Relaxed structures from a DFT study of a C dangling bond (backed by three Si) near the interface of Al2O3 on 4H-SiC(0001)

They can include metastable forms and reference structures, such as a clean host or a free molecule. Learned potentials proposed many of the starting structures, and made any amorphous part.

A reaction's end (Al50C75H5O81Si75, charge +1), relaxed in r2SCAN:
286
Lattice="11.0974 0 0 -0.4268 11.0892 0 0.2194 0.2714 24.2736" pbc="T T T"
C 8.187 0.832 0.131
C 0.475 8.286 0.14
C 10.359 3.143 0.206
C 7.343 3.799 0.176
C 4.315 4.501 0.164
C 6.49 6.734 0.159
C 0.066 0.151 0.282
C 1.324 5.318 0.342
C 3.521 7.627 0.339
C 8.695 8.973 0.254
C 5.59 9.764 0.335
C 2.606 10.566 0.329
C 5.209 1.581 0.354
C 2.24 2.403 0.373
C 9.49 6.044 0.389
Si 8.639 2.58 0.774
Si 5.641 3.343 0.85
Si 4.779 6.247 0.773
Si 1.739 7.097 0.819
Si 6.943 8.455 0.78
Si 6.542 0.411 0.945
Si 0.482 1.899 0.875
Si 7.758 5.512 0.86
Si 0.884 9.974 0.883
Si 9.022 10.74 0.87
Si 3.514 1.157 1.012
Si 2.662 4.126 0.98
Si 10.737 4.807 1.03
Si 9.948 7.759 0.96
Si 3.898 9.312 1.011
C 8.624 2.584 2.712
C 4.762 6.289 2.702
C 1.786 7.043 2.738
C 6.914 8.508 2.694
C 6.498 0.383 2.801
C 3.495 1.131 2.846
C 0.513 1.864 2.769
C 5.63 3.338 2.753
C 2.639 4.093 2.829
C 7.752 5.537 2.753
C 9.91 7.769 2.814
C 3.912 9.292 2.842
C 0.933 9.986 2.772
C 9.042 10.725 2.76
C 10.745 4.806 2.859
Si 1.774 0.622 3.423
Si 9.891 1.365 3.394
Si 6.923 2.116 3.399
Si 3.934 2.864 3.442
Si 9.022 4.301 3.414
Si 6.044 5.062 3.387
Si 3.068 5.823 3.405
Si 0.091 6.541 3.44
Si 8.184 7.264 3.387
Si 5.204 8.01 3.374
Si 2.201 8.757 3.429
Si 10.321 9.499 3.418
Si 7.344 10.223 3.399
Si 0.933 3.573 3.45
Si 4.361 10.995 3.463
C 1.777 0.61 5.306
C 9.887 1.357 5.291
C 6.905 2.096 5.291
C 3.921 2.84 5.319
C 0.931 3.565 5.324
C 9.027 4.304 5.301
C 6.042 5.056 5.282
C 3.062 5.801 5.298
C 0.081 6.528 5.317
C 8.178 7.266 5.28
C 5.198 8.004 5.274
C 2.204 8.742 5.311
C 10.317 9.491 5.3
C 7.33 10.214 5.287
C 4.345 10.971 5.328
Si 6.482 0.364 5.928
Si 3.484 1.11 5.938
Si 0.497 1.838 5.936
Si 8.603 2.583 5.932
Si 5.631 3.332 5.93
Si 2.638 4.071 5.939
Si 10.74 4.798 5.936
Si 7.749 5.541 5.92
Si 4.769 6.284 5.926
Si 1.783 7.018 5.948
Si 9.886 7.761 5.921
Si 6.899 8.492 5.923
Si 3.917 9.234 5.933
Si 0.925 9.973 5.937
Si 9.034 10.718 5.923
C 6.468 0.35 7.804
C 3.48 1.097 7.813
C 0.498 1.827 7.815
C 8.593 2.571 7.815
C 5.628 3.322 7.811
C 2.633 4.055 7.821
C 10.735 4.786 7.816
C 7.753 5.536 7.801
C 4.764 6.273 7.811
C 1.776 6.999 7.828
C 9.881 7.753 7.796
C 6.889 8.485 7.804
C 3.91 9.225 7.821
C 0.925 9.956 7.814
C 9.027 10.709 7.803
Si 11.169 0.093 8.44
Si 8.163 0.839 8.441
Si 5.194 1.59 8.428
Si 2.207 2.326 8.447
Si 10.303 3.051 8.436
Si 4.343 4.547 8.447
Si 9.457 6.031 8.444
Si 0.488 8.228 8.448
Si 8.595 8.978 8.436
Si 7.329 3.825 8.459
Si 1.342 5.271 8.461
Si 6.474 6.757 8.454
Si 3.483 7.499 8.459
Si 5.617 9.714 8.462
Si 2.626 10.46 8.453
C 8.138 0.82 10.334
C 5.187 1.59 10.297
C 10.286 3.024 10.312
C 4.339 4.529 10.343
C 9.465 6.032 10.317
C 6.473 6.743 10.335
C 0.488 8.206 10.338
C 8.584 8.972 10.31
C 10.741 11.158 10.324
C 2.209 2.319 10.351
C 7.332 3.829 10.377
C 1.333 5.242 10.366
C 3.468 7.487 10.354
C 5.605 9.704 10.367
C 2.62 10.459 10.352
Si 3.493 1.096 10.945
Si 0.487 1.803 10.908
Si 8.575 2.537 10.896
Si 5.628 3.302 10.931
Si 2.632 4.039 10.943
Si 9.011 10.685 10.903
Si 6.424 0.343 10.978
Si 10.693 4.756 10.957
Si 7.787 5.574 11.029
Si 4.773 6.263 10.955
Si 1.756 6.961 10.952
Si 9.864 7.752 10.951
Si 6.884 8.46 10.996
Si 3.897 9.21 10.959
Si 0.919 9.92 10.959
H 0.516 1.76 12.384
H 4.746 6.233 12.445
O 10.556 4.642 12.539
O 9.074 10.729 12.541
O 6.217 0.441 12.625
O 3.622 1.167 12.624
O 8.462 2.447 12.562
O 5.605 3.189 12.605
O 2.773 4.014 12.624
O 1.804 6.904 12.606
O 9.736 7.898 12.603
O 6.908 8.316 12.594
O 3.809 9.312 12.604
O 0.902 9.718 12.604
O 7.968 5.723 12.659
Al 4.019 2.866 13.545
Al 8.083 7.401 13.542
Al 4.26 10.874 13.488
Al 6.887 2.266 13.705
Al 9.342 4.019 13.659
Al 1.974 8.445 13.663
Al 10.12 9.408 13.677
Al 9.562 1.002 13.777
Al 2.534 5.337 13.951
O 10.321 2.565 14.187
O 10.446 11.063 14.448
O 7.955 0.975 14.61
O 5.083 1.834 14.622
O 7.699 3.698 14.572
O 8.662 8.873 14.61
O 2.7 10.074 14.605
O 3.91 4.301 14.735
O 2.841 6.994 14.707
O 0.434 8.703 14.725
O 2.015 1.571 14.925
Al 1.07 10.954 14.862
O 1.243 4.456 14.972
O 9.716 5.16 15.046
Al 0.704 2.702 15.107
O 5.126 10.425 15.146
O 7.603 6.767 15.226
Al 7.912 5.067 15.693
Al 6.677 11.121 15.775
Al 0.088 5.398 15.957
Al 3.792 9.513 16.034
Al 4.704 1.24 16.245
Al 8.124 8.319 16.202
Al 4.398 4.267 16.42
Al 2.791 7.057 16.462
Al 0.323 8.528 16.529
O 0.909 6.801 16.586
O 0.575 10.53 16.612
O 10.976 2.26 16.701
O 6.176 4.288 16.76
O 4.495 7.914 16.76
O 2.254 8.758 16.791
O 6.366 1.295 16.9
O 7.339 9.943 16.892
O 3.99 2.637 17.13
O 9.678 8.415 17.128
O 3.483 10.962 17.102
O 3.206 5.422 17.221
O 8.806 4.93 17.317
Al 0.241 0.771 17.562
O 0.276 4.613 17.613
Al 6.838 2.866 17.671
O 7.264 7.362 17.686
Al 10.002 3.447 17.772
Al 1.899 10.214 17.887
O 8.504 2.484 18.094
Al 5.598 7.695 18.114
Al 1.835 5.043 18.346
Al 8.579 6.358 18.333
O 1.839 0.853 18.44
Al 3.205 1.973 18.57
O 9.634 11.119 18.555
O 0.522 9.017 18.671
Al 7.071 10.236 18.663
O 5.521 9.367 18.858
Al 9.826 9.008 18.956
O 2.305 3.433 19.144
O 10.562 2.578 19.329
O 6.126 3.359 19.337
O 2.807 9.503 19.273
Al 9.14 1.351 19.438
O 5.212 6.374 19.409
O 9.774 7.147 19.357
O 4.521 1.066 19.513
O 7.304 0.712 19.586
O 1.732 6.355 19.552
O 8.111 9.223 19.606
Al 4.261 10.363 19.576
O 8.03 5.481 19.77
Al 6.38 5.029 19.906
Al 1.606 8.272 19.893
Al 0.962 2.841 20.165
Al 5.929 1.94 20.433
Al 9.416 6.276 20.887
Al 4.244 6.762 20.902
O 10.106 9.545 20.934
O 1.534 1.38 21.052
O 9.605 0.921 21.203
O 0.714 4.246 21.174
O 2.787 7.726 21.218
O 4.365 10.083 21.33
Al 1.603 5.894 21.394
Al 8.415 9.133 21.404
O 3.463 5.292 21.513
O 1.228 9.559 21.502
Al 10.847 11.173 21.468
O 4.489 2.482 21.624
O 0.008 6.981 21.59
O 8.245 7.344 21.723
O 5.601 7.625 21.69
O 7.255 2.259 21.773
O 6.419 5.011 21.759
O 9.288 4.712 21.984
O 7.074 10.18 22.047
Al 2.989 1.483 22.125
Al 2.856 9.411 22.137
Al 8.24 0.815 22.382
Al 5.518 9.265 22.394
Al 7.707 3.893 22.473
Al 6.828 6.659 22.503
Al -0.071 8.608 22.459
Al 4.053 4.023 22.608
Al 10.898 4.263 22.717
O 0.37 0.414 23.134
O 9.326 9.196 23.109
O 2.832 11.053 23.084
O 2.651 2.874 23.17
O 1.243 5.376 23.187
O 3.925 8.561 23.282
H 5.438 1.804 23.534
H 9.757 6.355 23.573
H 5.661 10.579 23.662
